DFT results

crystal  space group  functional  result  measured
Cl4F2TaTl2  C2/m, #12  r²SCAN+rVV10  me* along b 8.6 m_0; electron effective mass at 5° from the a axis 10 m_0; effective mass of electrons at an angle of 5° to the normal of the ab plane 24 m_0  -
HfTiAs2  P-3m1  r2SCAN  principal EFG component Vzz at the Hf site -7.56 ×10²¹ V/m²; EFG asymmetry parameter η at the Hf site 0.00; magnitude of CQ(Hf) 616 MHz; highest ν_NQR(Hf) 132 MHz; principal EFG component Vzz at the Ti site -1.76 ×10²¹ V/m²; EFG asymmetry parameter η at the Ti site 0.00  -
scandium zirconium nitride ScZr3N  Pm-3m, #221  r2SCAN  lightness in the CIE L*a*b* color space 73; a* 3; b* -4; C* 5  -
S2Si  P21/c, #14  r²SCAN+rVV10  G-modulus 9.3 GPa; Young's modulus E 23.5 GPa; lateral contraction ratio ν 0.26; crystallographic density Dx 2.18 g/cm3; B 15.3 GPa; Ranganathan–Ostoja-Starzewski anisotropy index 4.4  S2Si (orthorhombic, Ibam): density 2.02 g/cm³